{"compound": "C22H18B2", "space_group": "P21/c", "system": "at 8 GPa", "method": "HSE06+D3", "CBM effective mass [m_0]": 1.21}
{"compound": "Ru3Cu2Co7", "space_group": "P3m1", "method": "PET-OMat-S (machine-learned potential)", "bulk modulus K [GPa]": 185}
{"compound": "GaAl4N2As3", "space_group": "I-4m2", "method": "PET-MAD-S 1.6 (machine-learned potential)", "volume [Å3/atom]": 16.9}
{"compound": "Ti2PtAl3", "space_group": "P63/mmc", "method": "optB86b-vdW+SOC", "average DOS within approximately ±0.4 eV of the Fermi level [states/eV per atom]": 0.943, "largest local spin magnetic moment μ_spin [Bohr magnetons]": 0.293, "max. abs. orbital moment on a single atom [Bohr magnetons]": 0.009}